DFT results

cubic yttrium oxide, pair made of Hf at the Y position and N at the O position, charge state -1, C1 symmetry | PBEsol at r²SCAN's lattice | bond length N-Hf (at the defect): 2.044 Å
bixbyite In2O3 (Ia-3), Hf on In's site next to N on O's site, charge 0, C1 symmetry | r2SCAN | bond length N-Hf (at the defect): 2.070 Å | net spin moment: 0 μB